Computed values

Crystal, Symmetry, System, Theory, Remark, Surface energy [J/m²]
PtSnSe, Pca21, "(100) surface, 6.3 Å film", PBEsol, -, 0.91
Cd4ZnS4Te, Imm2, "(100) surface plane, 8.3-Å-thick slab", TM, doubtful: it includes the strain energy of another functional's geometry, 0.39
V2GaC, P63/mmc, "(10-10) surface plane, 5.0-Å-thick slab", HISS, doubtful: it includes the strain energy of another functional's geometry, 2.97
CdHg2Zn2Se5, I-4m2, "(100) surface plane, 4.2-Å-thick slab", HISS, doubtful: it includes the strain energy of another functional's geometry, 0.23
CoNi, R-3m, "(10-11) surface, 8.5 Å film", r2SCAN, -, 2.48
Y3C, Immm, "(010) surface plane, 5.0-Å-thick slab", HSE06, doubtful: it includes the strain energy of another functional's geometry, 0.82
Sr2Pt2In, C2/c, "(100) surface plane, 19.9-Å-thick slab", vdW-DF3-opt2, doubtful: it includes the strain energy of another functional's geometry, 0.95
CaYPt4Sn2, P-6m2, "(11-20) surface plane, 4.5-Å-thick slab", HSE06, doubtful: it includes the strain energy of another functional's geometry, 1.15
Sc3SeS2, Immm, "(100) surface plane, 7.4-Å-thick slab", PBEsol, -, 1.06
Ir2Pd3, R-3m, "(10-11) surface, 7.1 Å film", PBEsol, -, 2.41
Bi3AsSe3, P21/m, "(010) surface, 10.5 Å film", r2SCAN, -, 0.45
LiCaBi, Pnma, "(100) surface plane, 11.5-Å-thick slab", LDA, doubtful: it includes the strain energy of another functional's geometry, 0.95